Simulation summary

1. rutile magnesium fluoride (#136), oxygen incorporated on the fluorine sublattice (O_F): r²SCAN with HSE06 band edges (remark: such peaks were too low in GaN; this method missed its lab check on levels) PL band maximum ħω_max for radiative capture of a VBM hole in charge state -1 3.39 eV
2. methylated amorphous SiO2 with 2.8 Si-CH3/nm² and 1.4 OH/nm² (model of SiOCH), reaction O-H* + Mo(PhEt)2 → O-Mo(PhEt)(PhEt·H)* (Mo(PhEt)2 = bis(ethylbenzene)molybdenum), 1.45 nm² supercell: r²SCAN+rVV10 (remark: not checked against measurements; one patch of a glass that a learned potential made; the slab may have a lower form) reaction energy with the products still adsorbed, referenced to the separated reactants -0.58 eV
3. an O vacancy near the interface of amorphous Al2O3 on amorphous InGaZnO4, 2.0 Å into the amorphous Al2O3 from interface 2, at a site bonded to 2 Al: HISS (remark: one site in one model; not converged with the cell's size; a lower structure may be missing; the same calculation in HSE06 missed its lab check) effective correlation energy U_eff at charge state +1 -1.92 eV
4. clean Mo(110), reaction AlEt3 → AlEt2* + Et* (AlEt3 = triethylaluminium) at a full inhibitor layer of aniline (bound by aniline → C6H6N* + ½ H2; 2.6 per nm²), less one molecule per cell,, 1.54 nm² supercell: r²SCAN+rVV10 (remark: not checked against measurements; an unconfirmed saddle) energy of the transition state with respect to the separated reactants -1.78 eV, energy barrier with respect to the adsorbed state 0.45 eV, inhibitor-induced shift in transition-state energy (inhibited minus uninhibited surface, each at its best site) 0.72 eV
5. Si(100)-(2×1) surface with every surface dimer terminated by one F per atom, etch step (*Si)2SiF2 → the surface without it + SiF2(g) (SiF2 leaving; once the site has reacted with 1 F2), 1.18 nm² surface cell: RPBE//r²SCAN+rVV10 (remark: r2SCAN+rVV10 missed its lab check on desorption) reaction energy to the separated products 1.97 eV, reaction energy of the product desorption step -0.12 eV
6. interstitial H in amorphous In-Zn oxide (In:Zn = 5:1), mean over sites: HISS (remark: a learned potential made the glass; not checked against measurements; some of its traps are shallow in r2SCAN, and may ionise in a larger cell) total energy of the O–H configuration with two electrons trapped nearby minus that of the hydride, both at charge -1 -0.35 eV
7. dissociative electron ionisation of an isolated ZrHCl molecule giving neutral ZrCl, H⁺ and 2 outgoing electrons: r²SCAN-D4//ωB97X-D3(BJ) (remark: not checked against measurements; a ground state's spin is unsure) Eth (thermochemical, 0 K) 16.57 eV
8. dissociative ionization of gas-phase GaFBr by electron impact to give GaBr⁺ + F + 2e⁻: B2GP-PLYP-D3(BJ)//ωB97X-D3(BJ) (remark: not checked against measurements) Eth (thermochemical, 0 K) 12.68 eV
9. the gas-phase dissociation n-C3F7OCF=CF2 → CF3CFCF2OCFCF2 + F, parent molecule: perfluoro(propyl vinyl ether): B2GP-PLYP-D3(BJ)//ωB97X-D3(BJ) (remark: not checked against measurements) energy required to break the bond at T = 0 K 4.88 eV
10. isolated system of one neutral strontium atom and one neutral ruthenium atom, lowest-lying state found, measured from the free-atom dissociation limit: scalar-relativistic Hartree-Fock (remark: not checked against measurements; the basis may hold a barely bound electron too tightly) interaction energy ΔE_int at 0.4 Å 4876.1 eV
11. O vacancy close to the interface between SiO2 and 4H-SiC(11-20), 0.6 Å into the a-SiO2 from interface 1: DFT-HSE06 (remark: one site in one model; this method missed its lab check) ε(+2/+1) − E_VBM, 4H-SiC 0.00 eV, ε(+1/0) − E_VBM, 4H-SiC 0.13 eV
12. orthorhombic calcium monosilicide (#63), off-center substitutional Cl at the Si site: RPBE + defect scattering theory (remark: not checked against measurements) direction-averaged residual resistivity per atomic percent in the dilute limit 41.4 μΩ cm per at.%
13. carbon-doped oxide (SiCOH) with one CH3 per Si (amorphous Si22C22O33H66 model), one N2 molecule, closest guest–host pair N···H at 2.46 Å, in one cell's bottleneck centred 1.54 Å from the nearest atom of the glass without the guest: r²SCAN+rVV10 (remark: not checked against measurements; the glass is a bond-switching model; the gas only turns or shifts at the saddle; the top is approximate, as no saddle converged) permeation barrier (highest point on the lowest-barrier path through the glass, relative to the free gas) 0.42 eV, diffusion barrier (highest point on the lowest-barrier path through the glass, relative to the lowest-energy site) 0.59 eV, zero-point energy correction to the permeation barrier 0.03 eV
14. clean alpha-Al2O3 (0001), band of the Al-N stretch of N bonded to Al and two C (mixed with the motion of the slab's own bonds; one mode per cell) at the reacting site after the step SiMe3(NMe2) → SiMe3* + NMe2*, cell area 1.4 nm²: DFT-PBEsol (remark: such values missed their lab check in r2SCAN+rVV10; the product may have lower forms) wave number (harmonic) 647 cm-1
15. clean Ru(0001), Br atom (bonded to Hf, and to Ru of the surface; one of 2 alike) of intact adsorbed HfBr4, adsorbate coverage of 0.99 per nm²: RPBE ΔSCF on r²SCAN+rVV10 geometries (remark: its lab check passed, but had no case like this) Br 3d5/2 core-level binding energy (CLBE, Fermi-level reference, aligned to one measured peak) 69.31 eV
16. interstitial H near the interface of pseudomorphic Si0.5Ge0.5 on Si(001), 4.2 Å into the Si0.5Ge0.5 from interface 1, bonded to 2 Si at charge +1, bonded to 1 Si at charge -1: HISS (remark: one site in one model; shallow levels aren't counted) lowest-energy charge state with the Fermi level at the Si0.5Ge0.5 valence band edge 1 e, charge state with the lowest formation energy for EF at the CBM of Si0.5Ge0.5 -1 e